First-principles data

The (001) surface of Ta2NbBi in P4/mmm was studied in r2SCAN+rVV10, where its E_surf equals 0.4 J/m2. the CaAu5(100) surface in No. 216 was studied in r2SCAN+rVV10, where its E_surf equals 1.2 J/m2. Within r2SCAN+rVV10, the BeInF3(001) surface in No. 62 is found to have an E_surf of 0.2 J/m2. Within r2SCAN+rVV10, the (101) surface of YbPtGe in Pnma is found to have an E_surf of 1.3 J/m2.